DFT-r2SCAN run on Mg2Zr5O12 (space group P-1) finished: rate of change of the band gap with pressure = 7.8 meV/GPa, computed band gap volume deformation potential = -1.43 eV, computed logarithmic volume derivative of the minimum direct bandgap = -1.61 eV, B = 184 GPa
DFT-r2SCAN run on Rb3KMg2H8 (space group P-3m1) finished: minimum Mg–H interatomic distance = 1.80 Å, minimum K–H interatomic distance = 2.57 Å, minimum Rb–H interatomic distance = 2.65 Å
DFT-r2SCAN run on Y3Rh3Ga8 (space group Immm) finished: ε″ (interband, 0.5 eV) = 53, ε″ (interband, 0.75 eV) = 44, ε″ (interband, 1 eV) = 35, ε″ (interband, 1.25 eV) = 25, ε″ (interband, 1.5 eV) = 22, ε″ (interband, 2 eV) = 21
DFT-r2SCAN run on TiCuGe2 (space group P4/nmm) finished: ε″ (interband, 0.5 eV) = 39, ε″ (interband, 0.75 eV) = 25, ε″ (interband, 1 eV) = 27, ε″ (interband, 1.25 eV) = 35, ε″ (interband, 1.5 eV) = 35, ε″ (interband, 2 eV) = 26
DFT-r2SCAN run on LiAgTe (space group F-43m) finished: minimum Ag–Te interatomic distance = 2.82 Å, minimum Li–Ag interatomic distance = 2.82 Å
r²SCAN+rVV10 run on Li2BaTiSe4 (space group I-42m) finished: mean Bader basin volume V_Bader of Li = 4.2 Å3, mean Bader basin volume V_Bader of Ba = 27.4 Å3, mean Bader basin volume V_Bader of Ti = 10.8 Å3, mean Bader basin volume V_Bader of Se = 40.0 Å3
DFT-r2SCAN run on YPtAsO (space group P4/nmm) finished: DOS(E_F) (with SOC) = 0.36 per eV per atom
r²SCAN+rVV10 run on C4H10Bi (space group P21/c) finished: hole eff. mass (2° from c) = 0.99 m₀, hole eff. mass (b direction) = 1.4 m₀, hole effective mass at 2° from the normal to the bc plane = 22 m₀